DFT results

According to r2SCAN+rVV10, a Ga dangling bond (backed by two Sb and one O) near the interface of Al2O3 on Ga-terminated GaSb(001) (0.2 Å into the GaSb from interface 1, the upper cation-terminated (001) face of GaSb against Al2O3, total charge 0, reaction: Ga• + HF → Ga-F + H) (remark: one path at one site in one model; the released atom ends up bonded, not free; an end point may not be fully relaxed; the climb out of an intermediate well exceeds this barrier; a higher saddle may be missing; more than one step, with one saddle converged; the path dips below its start; the reactants have a lower arrangement; not checked against measurements) has a barrier for the forward reaction of 0.74 eV.
According to DD-r2SCAN, the vacancy–Hf complex (V_Ga–Hf_Ga) in β-gallium oxide (C2/m, no. 12) (on Ga bonded to 4 O at 1.84 Å on average and Ga bonded to 4 O at 1.84 Å on average, magnetization 1 μB per cell at charge +1 and 2 μB per cell at charge 0, not the lowest-energy form at charge +1) (remark: it has rearranged away from the named sites; one charge is never the lowest (negative U); may be a broken-symmetry spin state; its two charges lie on unlike sites) has a (+/0) defect level above the top of the valence band of 1.03 eV and a (+/0) defect level below the bottom of the conduction band of 4.51 eV.
According to r2SCAN+rVV10//rev-vdW-DF2, HCOOH* decomposition to COOH* and H* on the (211) face of iridium carrying 1.6 acetylacetonate groups per square nanometer (1.82 nm² cell, acac: acetylacetonate) (remark: the same calculation in rev-vdW-DF2 missed its lab check on clean surfaces' barriers; the layer has a lower arrangement that the search missed; counts from the reactant's rearranged layer; the top may be too high, as its layer is in a higher form than the reactant's; the search may have missed a lower arrangement of the layer; any barrier to entering the layer is left out) has a transition-state energy referenced to the vapor-phase reactant of -1.01 eV.
According to DD-PBE0 on r2SCAN geometries, a single Mo interstitial in amorphous SiOₓ, x = 1.75 (q = 0, average of the lowest-energy sites of the cells) (remark: not checked against measurements; the glass is a bond-switching model) has a solution energy relative to a free Mo atom of -0.65 eV.